Relaxed structures from a DFT study of one HCl molecule in amorphous GeSe2

They can include metastable forms, forms that only their symmetry keeps from distorting, and reference structures, such as a clean host or a free molecule. Many lattices were held, and may come from another functional. Learned potentials proposed many of the starting structures, and made any amorphous part.

A cell of the film with one added HCl (1 Cl, 34 Ge, 1 H and 68 Se atoms), relaxed in r2SCAN+rVV10:
104
Lattice="14.4688 0.1733 -0.3084 0.1747 14.6776 0.3222 -0.3135 0.3205 15.156" pbc="T T T"
Ge 10.174 3.688 0.058
Ge 1.487 3.256 0.355
Se 0.747 5.53 0.507
Se 4.141 7.556 0.545
Se 11.584 9.064 0.604
Ge 2.462 9.213 0.616
Se 6.342 12.495 0.554
Se 12.194 4.726 0.821
Ge 14.354 0.94 0.877
Ge 4.785 14.387 0.935
Ge 6.821 2.903 1.224
Se 8.208 9.958 1.556
Se 0.253 13.047 1.592
Se 10.315 13.102 1.567
Se 12.233 1.496 1.852
Se 6.065 5.084 1.932
Se 9.095 2.825 1.974
Se 5.643 1.152 2.251
Se 1.542 1.995 2.376
Ge 10.156 8.737 2.488
Se 1.392 9.515 2.71
Ge 5.629 11.98 2.736
Se 9.398 6.547 2.826
Ge 11.556 5.553 2.942
Se 3.71 13.304 2.875
Se 5.277 9.626 3.042
Ge 9.114 11.716 3.06
Se 13.301 7.132 3.206
Ge 11.603 14.23 3.222
Ge 3.219 9.642 4.202
Ge 6.136 4.606 4.266
Se 7.34 12.594 4.325
Se 10.423 10.167 4.354
Se 9.911 0.264 4.583
Se 13.157 13.051 4.566
Se 11.51 3.966 4.718
Se 7.315 2.61 4.804
Se 3.961 4.003 5.079
Se 2.623 11.569 5.448
Se 7.041 6.425 5.632
Ge 13.287 7.582 5.551
Se 3.441 7.746 5.583
Se 14.306 9.722 5.558
Ge 5.292 2.288 6.03
Se 4.681 14.742 6.23
Ge 11.697 13.866 6.285
Se 11.095 7.624 6.446
Ge 10.591 5.325 6.457
Ge 1.562 8.28 6.937
Se 10.629 11.889 7.148
Se 8.294 5.211 7.15
Se 0.348 6.262 7.3
Se 12.568 0.647 7.43
Ge 3.164 11.35 7.745
Ge 3.259 0.212 7.939
Se 2.137 2.314 7.91
Se 5.544 11.543 7.888
Ge 10.459 1.856 8
Se 5.996 2.765 8.233
Se 11.774 4.145 8.233
Se 1.766 13.195 8.318
Se 2.297 9.435 8.884
Se 3.78 5.831 8.968
Se 12.854 9.305 9.029
Ge 3.891 3.452 9.061
Ge 9.841 12.374 9.328
Se 8.15 14.037 9.63
Ge 6.045 12.862 9.806
Se 8.91 10.273 9.887
Se 9.836 6.983 10.212
Se 10.959 1.327 10.37
Se 4.524 14.572 10.364
Ge 11.118 5.016 10.491
Se 11.752 12.971 10.626
Ge 11.954 7.922 10.737
Ge 12.866 10.901 10.772
Cl 0.553 0.563 10.948
Se 7.76 3.607 10.887
Ge 3.753 5.538 11.346
Se 13.148 5.949 11.291
Se 3.685 3.167 11.409
H 0.582 13.956 11.394
Ge 9.989 3.078 11.54
Se 0.629 11.457 11.522
Se 5.813 11.675 11.849
Ge 8.018 10.892 12.003
Se 2.065 6.918 12.252
Se 11.893 9.54 12.468
Se 5.598 6.396 12.619
Ge 7.153 4.64 12.935
Se 7.997 8.922 13.322
Se 9.377 12.267 13.449
Se 10.455 2.27 13.712
Se 14.167 2.372 13.948
Ge 0.564 11.315 13.885
Se 3.144 0.652 13.985
Se 8.908 5.81 14.028
Se 6.446 2.712 14.074
Se 13.351 13.006 14.412
Ge 2.487 6.264 14.539
Se 0.178 9.032 14.527
Se 3.307 4.025 14.581
Ge 9.345 10.285 14.701
Se 2.741 11.605 14.732

A cell of the film with one added HCl (1 Cl, 34 Ge, 1 H and 68 Se atoms), relaxed in r2SCAN+rVV10:
104
Lattice="14.4688 0.1733 -0.3084 0.1747 14.6776 0.3222 -0.3135 0.3205 15.156" pbc="T T T"
Ge 10.153 3.966 0.072
Ge 1.585 2.968 0.434
Se 11.51 8.996 0.55
Se 6.402 12.389 0.588
Se 4.125 7.359 0.732
Ge 2.47 9.036 0.692
Se 12.19 4.912 0.814
Se 0.871 5.223 0.778
Ge 4.876 14.289 0.927
Ge 14.41 0.68 0.958
Ge 6.923 2.787 1.126
Se 8.193 9.909 1.606
Se 10.245 13.098 1.598
Se 9.23 2.569 1.72
Se 0.158 12.787 1.701
Se 12.347 1.454 1.88
Se 6.261 4.991 1.855
Se 5.763 1.065 2.208
Se 1.674 1.668 2.425
Ge 10.16 8.744 2.5
Se 1.407 9.438 2.776
Ge 5.649 11.905 2.767
Se 3.749 13.26 2.86
Ge 11.625 5.63 2.968
Se 9.446 6.57 2.977
Se 5.283 9.555 3.072
Ge 9.111 11.692 3.106
Se 13.383 7.178 3.244
Ge 11.578 14.233 3.221
Ge 6.144 4.53 4.181
Ge 3.243 9.606 4.255
Se 10.476 10.165 4.356
Se 7.325 12.497 4.399
Se 9.914 0.338 4.575
Se 11.508 3.943 4.603
Se 13.088 13.019 4.592
Se 7.316 2.562 4.796
Se 3.942 3.949 4.923
Se 2.665 11.57 5.459
Se 6.984 6.368 5.578
Ge 13.345 7.633 5.581
Se 14.364 9.77 5.6
Se 3.482 7.754 5.687
Ge 5.27 2.304 5.997
Se 4.677 14.755 6.228
Ge 10.616 5.357 6.3
Ge 11.647 13.886 6.297
Se 11.14 7.649 6.43
Se 8.334 5.199 7.042
Ge 1.592 8.319 7.014
Se 10.469 11.984 7.168
Se 0.361 6.315 7.371
Se 12.533 0.643 7.459
Ge 3.171 11.38 7.771
Ge 3.234 0.238 7.917
Ge 10.449 1.931 7.894
Se 2.085 2.324 7.907
Se 5.546 11.602 7.907
Se 11.863 4.188 8.006
Se 5.948 2.888 8.185
Se 1.75 13.221 8.311
Se 2.309 9.493 8.951
Se 12.81 9.535 8.963
Ge 3.831 3.477 9.061
Se 3.641 5.85 9.064
Ge 9.794 12.453 9.392
Se 8.105 14.113 9.736
Ge 6.014 12.918 9.833
Se 8.83 10.349 9.892
Se 9.834 7.149 9.995
Ge 11.146 5.192 10.121
Se 10.775 1.465 10.316
Se 4.496 14.652 10.343
Ge 11.94 8.064 10.598
Se 11.692 13.055 10.701
Se 7.719 4.022 10.85
Ge 12.858 11.007 10.815
Se 13.151 6.073 11.024
Ge 9.961 3.414 11.267
Se 3.687 3.101 11.399
Ge 3.617 5.47 11.429
Se 0.625 11.472 11.583
Se 5.704 11.72 11.856
Ge 7.895 10.9 12.006
Se 11.895 9.549 12.441
Se 1.925 6.75 12.459
Se 5.4 6.401 12.724
Ge 7.072 4.764 13.008
Se 7.853 8.905 13.276
Se 11.092 3.467 13.356
Se 9.265 12.202 13.474
H 10.886 1.485 13.692
Se 3.317 0.577 13.934
Se 6.565 2.679 13.944
Ge 0.633 11.131 13.92
Cl 10.897 14.833 14.032
Se -0.175 1.88 14.311
Se 8.527 6.037 14.379
Se 13.457 12.838 14.411
Se 3.367 3.795 14.602
Se 0.187 8.865 14.593
Ge 2.527 6.037 14.7
Ge 9.241 10.204 14.683
Se 2.823 11.369 14.749

A cell of the film with one added HCl (1 Cl, 34 Ge, 1 H and 68 Se atoms), relaxed in r2SCAN+rVV10:
104
Lattice="14.4688 0.1733 -0.3084 0.1747 14.6776 0.3222 -0.3135 0.3205 15.156" pbc="T T T"
Ge 10.139 3.656 0.104
Ge 1.454 3.183 0.442
Se 0.712 5.458 0.598
Se 4.088 7.51 0.633
Se 6.296 12.442 0.624
Se 11.531 9.029 0.66
Ge 2.406 9.165 0.685
Se 12.158 4.679 0.882
Ge 14.337 0.862 0.98
Ge 4.757 14.343 1.006
Ge 6.789 2.857 1.261
Se 8.154 9.914 1.617
Se 10.268 13.056 1.632
Se 0.258 12.974 1.724
Se 12.19 1.429 1.888
Se 9.063 2.755 2.002
Se 6.038 5.04 1.969
Se 5.625 1.111 2.307
Se 1.511 1.94 2.475
Ge 10.107 8.697 2.544
Se 1.338 9.458 2.783
Ge 5.583 11.936 2.808
Se 9.348 6.509 2.882
Se 3.674 13.276 2.948
Ge 11.503 5.512 2.996
Se 5.222 9.588 3.127
Ge 9.062 11.671 3.12
Se 13.253 7.084 3.271
Ge 11.555 14.184 3.289
Ge 6.1 4.579 4.305
Ge 3.16 9.612 4.281
Se 10.373 10.125 4.411
Se 7.297 12.553 4.392
Se 9.862 0.232 4.643
Se 13.107 13.015 4.642
Se 11.415 3.925 4.766
Se 7.3 2.602 4.862
Se 3.933 3.968 5.132
Se 2.553 11.55 5.51
Ge 13.237 7.551 5.613
Se 14.245 9.694 5.613
Se 6.985 6.424 5.654
Se 3.396 7.742 5.697
Ge 5.28 2.271 6.092
Se 4.686 14.718 6.292
Ge 11.638 13.828 6.353
Ge 10.518 5.308 6.502
Se 11.045 7.6 6.502
Ge 1.493 8.269 7.022
Se 8.222 5.237 7.204
Se 10.559 11.856 7.204
Se 0.291 6.243 7.379
Se 12.515 0.638 7.475
Ge 3.079 11.335 7.813
Ge 10.415 1.892 7.943
Se 5.458 11.508 7.947
Se 2.117 2.285 7.986
Se 11.769 4.137 8.24
Se 5.973 2.751 8.299
Ge 3.421 14.868 8.309
Se 1.717 13.213 8.374
Se 2.182 9.449 8.971
Ge 3.869 3.434 9.13
Se 3.739 5.813 9.051
Se 12.795 9.32 9.09
Ge 9.769 12.329 9.386
Se 8.065 13.983 9.676
Se 8.843 10.227 9.949
Ge 5.973 12.808 9.872
Se 9.824 6.939 10.283
Se 10.664 1.264 10.36
Se 4.492 14.558 10.42
H 12.785 1.949 10.511
Cl 13.956 2.569 10.457
Ge 11.159 4.999 10.504
Se 11.677 12.95 10.672
Ge 11.927 7.918 10.796
Se 7.728 3.722 10.933
Ge 12.825 10.9 10.85
Se 13.168 5.961 11.294
Ge 3.704 5.51 11.428
Se 3.669 3.138 11.476
Ge 9.937 3.123 11.565
Se 0.54 11.536 11.62
Se 5.746 11.626 11.918
Ge 7.954 10.851 12.064
Se 2.01 6.872 12.345
Se 11.841 9.529 12.533
Se 5.525 6.394 12.718
Ge 7.11 4.665 13.018
Se 7.942 8.883 13.384
Se 9.315 12.229 13.507
Se 10.428 2.272 13.716
Se 3.143 0.636 14.049
Se 14.152 2.269 14.042
Ge 0.5 11.276 13.964
Se 6.413 2.7 14.101
Se 8.865 5.809 14.13
Ge 2.447 6.205 14.628
Se 0.131 8.98 14.586
Se 13.285 12.914 14.589
Se 3.268 3.963 14.654
Ge 9.29 10.248 14.761
Se 2.684 11.556 14.806

A cell of the film with one added HCl (1 Cl, 34 Ge, 1 H and 68 Se atoms), relaxed in r2SCAN+rVV10:
104
Lattice="14.2692 0.4928 0.2556 0.4714 14.204 0.0246 0.2429 0.0458 15.202" pbc="T T T"
Se 12.271 1.985 0.236
Ge 5.177 4.403 0.289
Se 3.005 5.298 0.409
Se 10.676 5.381 0.415
Se 6.801 6.125 0.438
Ge 3.234 9.057 0.806
Se 5.498 10.133 0.761
Se 1.747 11.285 0.874
Se 9.36 11.555 0.903
Ge 3.521 13.127 0.945
Se 1.55 0.774 1.486
Se 12.192 9.25 1.673
Ge 10.587 13.463 1.68
Ge 7.949 2.534 1.84
Se 5.55 2.982 2.267
Se 8.855 7.969 2.251
Ge 10.101 9.968 2.483
Se 0.524 6.473 2.635
Se 8.222 0.378 2.715
Ge 4.977 10.666 2.954
Se 12.572 13.331 3.03
Se 8.804 4.288 3.204
Se 4.35 12.945 3.199
Se 3.263 9.093 3.354
Se 5.309 6.829 3.52
Ge 13.095 8.406 3.695
Ge 6.515 4.72 3.905
Ge 7.254 8.181 3.979
Se 3.083 4.533 4.293
Se 6.803 10.44 4.479
Ge 0.941 5.374 4.711
Se 10.013 10.891 4.657
Ge 12.224 11.669 4.726
Se 14.108 10.255 4.764
Se 11.068 1.431 5.099
Se 11.41 7.46 5.083
Se 0.94 13.642 5.347
Se 13.509 4.304 5.499
Se 6.215 3.437 5.895
Se 8.186 7.172 5.954
Se 4.309 11.983 6.407
Se 10.255 3.166 6.493
Ge 3.918 3.895 6.452
Se 0.682 6.856 6.548
Ge 12.813 6.3 6.622
Se 4.532 8.175 6.571
Ge 13.096 14.538 6.621
Se 2.388 2.128 6.748
Se 12.109 12.397 6.986
Ge 2.104 12.475 7.087
Se 5.493 0.664 7.523
Ge 6.734 8.262 7.471
Se 1.459 10.256 7.63
Ge 3.845 10.078 7.779
Se 7.326 10.533 7.945
Se 9.464 14.06 8.239
Se 3.994 5.31 8.359
Ge 10.291 1.841 8.466
Ge 3.393 1.003 8.566
Se 11.53 6.089 8.599
Se 12.601 1.321 8.734
Ge 12.704 9.982 8.774
Se 0.452 3.82 8.995
Se 2.235 13.596 9.186
Ge 7.064 0.68 9.295
Se 6.901 7.407 9.673
Se 10.421 9.889 9.726
Ge 2.611 4.171 9.944
Se 7.33 2.913 10.102
Ge 6.587 9.758 10.087
Se 4.252 10.252 10.107
Ge 13.258 5.884 10.261
Se 13.397 11.83 10.325
Se 9.664 2.972 10.441
Se 14.113 8.13 10.516
Se 3.652 2.14 10.628
Se 6.382 13.247 10.574
Ge 11.332 11.336 11.285
Se 2.707 5.612 11.811
Se 10.112 13.261 12.026
Se 12.336 4.653 12.052
Se 7.658 10.179 12.178
Se 8.834 5.786 12.31
Ge 7.859 12.56 12.306
Se 1.683 9.522 12.472
Se 10.135 7.753 12.791
Ge 13.823 9.024 12.765
Cl 5.175 7.762 12.977
Se 0.973 13.5 12.987
Se 4.348 11.436 13.096
Se 0.887 2.957 13.44
Se 11.863 10.191 13.385
Se 5.176 3.014 13.637
Ge 2.982 4.035 13.603
Ge 11.865 6.351 13.653
Ge 2.085 11.518 13.701
H 6.032 7.293 13.845
Ge 4.758 13.771 13.759
Se 13.94 7.266 14.335
Se 7.179 13.45 14.357
Ge 8.837 5.019 14.542
Ge 0.555 0.938 14.709
Se 8.483 2.665 14.686
Se 11.722 14.357 14.845

A cell of the film with one added HCl (1 Cl, 34 Ge, 1 H and 68 Se atoms), relaxed in r2SCAN+rVV10:
104
Lattice="14.2692 0.4928 0.2556 0.4714 14.204 0.0246 0.2429 0.0458 15.202" pbc="T T T"
Ge 5.098 4.377 0.311
Se 6.627 6.16 0.282
Se 2.885 5.175 0.437
Se 10.547 5.343 0.388
Ge 3.296 9.055 0.829
Se 5.532 10.173 0.769
Se 1.755 11.234 0.864
Se 9.339 11.551 0.935
Ge 3.481 13.119 0.888
Se 1.473 0.738 1.387
Se 12.217 9.232 1.702
Ge 10.557 13.479 1.676
Ge 7.926 2.556 1.836
Cl 13.483 4.218 1.899
Se 8.854 7.983 2.239
Se 5.54 3.013 2.325
H 13.984 5.388 2.259
Ge 10.117 9.966 2.492
Se 8.204 0.402 2.721
Se 0.7 6.691 2.799
Ge 5.003 10.735 2.951
Se 12.558 13.376 3.005
Se 4.345 13.012 3.14
Se 8.806 4.331 3.16
Se 3.298 9.156 3.365
Se 5.334 6.863 3.525
Ge 13.124 8.511 3.764
Ge 6.539 4.761 3.904
Ge 7.267 8.229 3.968
Se 3.112 4.592 4.339
Se 6.827 10.492 4.478
Se 10.042 10.897 4.668
Ge 12.225 11.747 4.731
Ge 1.01 5.468 4.848
Se 14.144 10.38 4.759
Se 11.099 1.493 5.086
Se 11.465 7.529 5.151
Se 0.958 13.712 5.348
Se 13.57 4.397 5.558
Se 6.282 3.517 5.928
Se 8.207 7.225 5.94
Se 4.303 12.013 6.364
Se 10.261 3.201 6.498
Ge 3.986 3.949 6.482
Se 4.528 8.215 6.53
Ge 13.111 14.594 6.619
Se 2.46 2.175 6.744
Ge 12.849 6.36 6.705
Se 0.708 6.934 6.685
Se 12.126 12.455 6.994
Ge 2.119 12.535 7.084
Ge 6.726 8.288 7.442
Se 5.553 0.645 7.496
Se 1.452 10.327 7.637
Ge 3.839 10.115 7.747
Se 7.322 10.551 7.945
Se 9.498 14.062 8.239
Se 4.019 5.394 8.367
Ge 3.464 1.03 8.543
Ge 10.298 1.86 8.464
Se 12.616 1.372 8.734
Se 11.553 6.042 8.65
Ge 12.712 9.933 8.788
Se 0.536 3.802 9.078
Se 2.285 13.652 9.182
Ge 7.087 0.652 9.298
Se 6.894 7.404 9.634
Se 10.425 9.818 9.712
Ge 2.712 4.21 9.978
Ge 6.558 9.747 10.064
Se 4.226 10.254 10.08
Se 7.32 2.864 10.166
Ge 13.284 5.838 10.307
Se 13.382 11.785 10.337
Se 9.666 2.973 10.443
Se 6.383 13.194 10.534
Se 3.808 2.179 10.586
Se 14.12 8.087 10.553
Ge 11.315 11.265 11.285
Se 2.873 5.589 11.897
Se 12.29 4.591 12.048
Se 10.068 13.177 11.996
Se 7.594 10.099 12.176
Se 8.785 5.761 12.253
Ge 7.816 12.488 12.296
Se 1.669 9.416 12.511
Se 10.102 7.702 12.746
Ge 13.794 8.953 12.805
Se 0.91 13.369 12.933
Se 4.332 11.338 13.084
Se 0.89 2.836 13.25
Se 11.839 10.14 13.396
Ge 2.94 3.914 13.624
Ge 11.799 6.286 13.649
Ge 2.068 11.436 13.687
Ge 4.73 13.697 13.697
Se 5.106 2.858 13.76
Se 13.886 7.168 14.345
Se 7.144 13.413 14.33
Ge 8.705 5.032 14.503
Ge 0.493 0.876 14.596
Se 8.403 2.664 14.679
Se 11.649 14.269 14.785
Se 12.431 1.978 15.24

A cell of the film with one added HCl (1 Cl, 34 Ge, 1 H and 68 Se atoms), relaxed in r2SCAN+rVV10:
104
Lattice="14.2692 0.4928 0.2556 0.4714 14.204 0.0246 0.2429 0.0458 15.202" pbc="T T T"
Ge 5.108 4.384 0.324
Se 6.632 6.169 0.266
Se 10.537 5.386 0.362
Se 2.898 5.186 0.463
Ge 3.28 9.055 0.81
Se 5.509 10.19 0.777
Se 1.728 11.225 0.84
Ge 3.44 13.123 0.892
Se 9.352 11.563 0.956
Se 1.376 0.706 1.379
Se 12.212 9.219 1.699
Ge 10.577 13.487 1.696
Ge 7.955 2.581 1.836
Se 8.844 7.996 2.237
Se 5.567 3.025 2.334
Cl 12.697 3.872 2.471
Ge 10.124 9.965 2.506
Se 8.224 0.425 2.72
Se 0.594 6.513 2.758
Ge 4.958 10.73 2.959
Se 12.571 13.358 3.033
Se 8.829 4.354 3.169
Se 4.272 13 3.154
Se 3.264 9.132 3.348
Se 5.334 6.868 3.517
H 12.953 4.186 3.729
Ge 13.119 8.428 3.737
Ge 6.561 4.78 3.911
Ge 7.253 8.249 3.961
Se 3.133 4.607 4.366
Se 6.798 10.509 4.47
Se 10.044 10.869 4.691
Ge 12.23 11.709 4.742
Se 14.107 10.286 4.797
Ge 1.027 5.476 4.853
Se 11.085 1.468 5.115
Se 11.45 7.394 5.087
Se 0.96 13.728 5.35
Se 13.681 4.34 5.77
Se 6.306 3.529 5.935
Se 8.195 7.254 5.936
Se 4.311 12.029 6.381
Se 10.261 3.19 6.516
Ge 4.008 3.947 6.499
Se 4.508 8.223 6.523
Ge 13.116 14.585 6.632
Ge 12.842 6.377 6.723
Se 0.695 6.967 6.672
Se 2.488 2.169 6.757
Se 12.151 12.433 7.003
Ge 2.124 12.556 7.085
Ge 6.707 8.302 7.436
Se 5.56 0.661 7.522
Se 1.444 10.349 7.622
Ge 3.828 10.122 7.745
Se 7.296 10.565 7.945
Se 9.504 14.054 8.248
Se 4.04 5.393 8.386
Ge 10.304 1.851 8.48
Ge 3.472 1.032 8.572
Se 12.625 1.363 8.746
Se 11.549 6.064 8.664
Ge 12.718 9.973 8.779
Se 0.55 3.81 9.106
Se 2.281 13.66 9.191
Ge 7.098 0.644 9.318
Se 6.885 7.415 9.627
Se 10.424 9.848 9.689
Ge 2.726 4.226 10.003
Ge 6.544 9.756 10.067
Se 4.209 10.253 10.079
Se 7.341 2.85 10.199
Ge 13.291 5.852 10.312
Se 13.38 11.811 10.345
Se 9.687 2.953 10.47
Se 14.124 8.097 10.547
Se 6.376 13.195 10.546
Se 3.803 2.186 10.615
Ge 11.307 11.285 11.275
Se 2.893 5.607 11.921
Se 10.052 13.191 11.981
Se 12.293 4.609 12.051
Se 8.78 5.775 12.222
Se 7.589 10.098 12.177
Ge 7.807 12.488 12.308
Se 1.672 9.42 12.49
Se 10.091 7.724 12.704
Ge 13.794 8.966 12.793
Se 0.928 13.363 12.885
Se 4.343 11.345 13.086
Se 0.871 2.883 13.292
Se 11.832 10.148 13.379
Ge 2.945 3.931 13.65
Ge 11.787 6.322 13.626
Ge 2.074 11.436 13.665
Ge 4.725 13.702 13.707
Se 5.103 2.858 13.78
Se 13.875 7.192 14.341
Se 7.14 13.417 14.342
Ge 0.47 0.864 14.548
Ge 8.704 5.046 14.474
Se 8.421 2.675 14.676
Se 11.651 14.208 14.773
Se 12.403 1.968 15.033

A cell of the film with one added HCl (1 Cl, 34 Ge, 1 H and 68 Se atoms), relaxed in r2SCAN+rVV10:
104
Lattice="14.2692 0.4928 0.2556 0.4714 14.204 0.0246 0.2429 0.0458 15.202" pbc="T T T"
Se 6.826 5.945 0.14
Se 10.823 0.975 0.288
Ge 5.228 4.229 0.258
Se 3.008 5.093 0.398
Se 5.079 9.905 0.584
Se 2.151 1.047 0.795
Se 1.436 11.424 0.917
Se 9.685 11.697 0.875
Ge 2.609 8.963 0.964
Ge 3.252 13.034 1.185
Se 12.794 1.796 1.261
Ge 8.471 2.583 1.698
Se 12.391 9.472 1.729
Ge 10.552 13.62 2.019
Se 9.043 8.012 2.061
Se 5.798 2.916 2.233
Ge 10.209 10.04 2.456
Se 0.622 6.519 2.55
Se 8.25 0.425 3.033
Ge 4.77 10.51 2.958
Se 12.641 13.264 3.2
Se 4.215 12.818 3.294
Se 5.573 6.683 3.448
Se 3.027 9.021 3.384
Se 8.99 4.577 3.502
Ge 13.143 8.378 3.667
Ge 6.734 4.598 3.807
Ge 7.453 8.079 3.822
Se 6.805 10.378 4.116
Se 3.213 4.555 4.211
Ge 1.065 5.356 4.606
Se 11.447 7.109 4.7
Se 9.976 10.803 4.688
Ge 12.167 11.62 4.854
Se 11.074 1.38 5.033
Se 13.907 10.057 5.155
Se 13.68 4.24 5.412
Se 0.983 13.645 5.412
Se 6.319 3.616 5.941
Se 8.385 7.391 5.919
Se 10.108 3.098 6.37
Ge 4.014 3.982 6.405
Ge 12.858 6.252 6.428
Se 0.715 6.85 6.411
Se 4.614 8.237 6.441
Se 4.329 11.97 6.527
Ge 13.11 14.606 6.608
Se 2.504 2.176 6.692
Se 12.111 12.466 7.076
Ge 2.121 12.51 7.182
Ge 6.827 8.417 7.333
Se 5.571 0.561 7.559
Se 1.43 10.295 7.741
Ge 3.802 10.015 7.772
Se 7.323 10.685 7.976
Se 4.004 5.462 8.286
Ge 10.285 1.91 8.401
Se 11.614 6.221 8.426
Ge 3.473 1.068 8.529
Se 9.559 14.046 8.51
Se 12.617 1.458 8.682
Se 0.538 3.929 8.93
Ge 12.665 10.183 8.908
Se 2.279 13.707 9.23
Ge 7.092 0.712 9.365
Se 7.059 7.435 9.485
Ge 2.684 4.311 9.902
Se 10.389 10.049 9.903
Se 7.225 3.008 9.987
Ge 6.581 9.711 10.027
Ge 13.319 6.024 10.114
Se 4.226 10.007 10.098
Se 9.563 3.318 10.187
Se 3.781 2.277 10.535
Se 14.141 8.258 10.538
Se 13.348 12.028 10.488
Se 6.392 13.284 10.684
Ge 11.341 11.42 11.508
H 10.716 2.067 11.644
Se 12.278 4.782 11.797
Se 2.726 5.619 11.865
Se 8.778 5.98 12.047
Cl 11.807 1.456 12.083
Se 7.448 10.066 12.236
Ge 7.792 12.422 12.375
Se 10.004 13.235 12.396
Se 1.662 9.505 12.69
Ge 13.785 8.953 12.847
Se 3.862 12.202 12.771
Se 10.047 7.797 12.879
Se 0.759 2.926 13.245
Se 14.525 13.851 13.36
Se 5.265 2.897 13.531
Ge 2.986 3.859 13.542
Ge 11.748 6.278 13.559
Se 11.952 10.26 13.553
Ge 1.727 11.639 13.694
Se 8.089 2.487 13.872
Ge 8.664 4.718 14.079
Se 13.821 7.144 14.358
Se 7.119 13.229 14.55
Ge 0.471 0.971 14.555
Ge 5.054 12.184 14.769
Se 10.804 4.87 15.194

A cell of the film with one added HCl (1 Cl, 34 Ge, 1 H and 68 Se atoms), relaxed in r2SCAN+rVV10:
104
Lattice="14.2692 0.4928 0.2556 0.4714 14.204 0.0246 0.2429 0.0458 15.202" pbc="T T T"
Se 6.712 6.145 0.223
Se 12.195 1.918 0.31
Ge 5.152 4.391 0.336
Se 10.677 5.364 0.436
Se 2.98 5.294 0.489
Se 5.464 10.157 0.741
Ge 3.228 9.029 0.79
Se 1.717 11.22 0.868
Se 9.331 11.53 0.914
Ge 3.483 13.074 0.979
Se 1.485 0.678 1.574
Se 12.207 9.225 1.665
Ge 10.553 13.433 1.68
Ge 7.971 2.554 1.822
Se 8.835 7.966 2.112
Se 5.577 2.983 2.312
Ge 10.106 9.929 2.458
Se 0.533 6.437 2.647
Se 8.216 0.395 2.707
Ge 4.96 10.636 2.95
Se 12.557 13.299 3.006
Se 8.821 4.307 3.194
Se 4.314 12.899 3.234
Se 3.256 9.046 3.326
Se 5.326 6.792 3.46
Ge 13.121 8.394 3.692
Ge 6.542 4.725 3.921
Ge 7.265 8.161 3.854
Se 3.1 4.546 4.359
Se 6.82 10.403 4.423
Se 10.03 10.827 4.647
Ge 0.943 5.364 4.74
Se 14.15 10.257 4.713
Ge 12.235 11.629 4.699
Se 11.115 1.375 5.103
Se 11.441 7.478 5.104
Se 1.025 13.581 5.367
Se 13.515 4.292 5.535
Se 8.246 7.161 5.802
Se 6.237 3.519 5.962
Se 10.291 3.086 6.522
Ge 3.927 3.938 6.53
Se 4.61 8.107 6.52
Se 4.41 11.934 6.513
Ge 12.819 6.293 6.65
Se 0.683 6.855 6.567
Ge 13.162 14.474 6.608
Se 2.435 2.126 6.795
Se 12.162 12.336 6.965
Ge 2.18 12.423 7.125
Ge 6.843 8.268 7.334
Se 5.529 0.71 7.56
Se 1.511 10.199 7.636
Ge 3.888 9.972 7.768
Se 7.382 10.543 7.877
Se 9.522 13.936 8.212
Se 3.973 5.344 8.45
Ge 10.345 1.722 8.472
Ge 3.427 0.995 8.618
Se 11.538 6.087 8.631
Se 12.666 1.247 8.722
Ge 12.746 9.937 8.792
Se 0.466 3.809 9.002
Se 2.295 13.55 9.222
Ge 7.129 0.525 9.304
Se 7.228 7.362 9.476
Se 10.47 9.812 9.761
Ge 2.596 4.16 10.019
Ge 6.709 9.646 10.001
Se 4.346 9.955 10.083
Se 7.426 2.7 10.227
Ge 13.28 5.867 10.284
Se 13.403 11.83 10.301
Se 9.762 2.767 10.505
Se 6.383 13.085 10.512
Se 14.152 8.106 10.553
Se 3.634 2.122 10.694
Ge 11.364 11.298 11.294
Cl 5.855 5.353 11.591
Se 2.462 5.521 11.962
Se 10.062 13.167 12.039
Se 12.413 4.657 12.102
Se 7.639 10.022 12.166
Se 9.021 5.865 12.276
Ge 7.818 12.418 12.287
H 5.589 4.343 12.385
Se 1.716 9.52 12.434
Se 10.293 7.79 12.846
Ge 13.871 9.009 12.803
Se 4.313 11.448 13.045
Se 0.931 13.477 13.037
Se 11.97 10.263 13.428
Se 0.762 2.898 13.601
Ge 11.961 6.348 13.723
Ge 2.067 11.493 13.699
Ge 2.846 3.953 13.754
Ge 4.727 13.735 13.788
Se 4.986 2.789 13.864
Se 7.158 13.395 14.309
Se 14.021 7.289 14.42
Ge 8.849 5.052 14.496
Se 8.47 2.692 14.662
Ge 0.474 0.854 14.815
Se 11.655 14.318 14.841
